Calculated properties

clean Ru(0001), surface Ru atom (bonded to 9 Ru, and to Cl of the adsorbate; level with the adsorbate-free surface's top heavy atom; one of 3 alike) beside reacted AlCl3 (split into AlCl2 (on Ru) and Cl (on Ru)), surface concentration Γ = 0.99 nm⁻² by r2SCAN+rVV10 (remark: other products may be lower) -> smallest bond length d(Ru–Ru) 2.59 Å, longest Ru-Ru bond distance 2.74 Å, Ru(surface)-Cl(adsorbate) bond distance 2.47 Å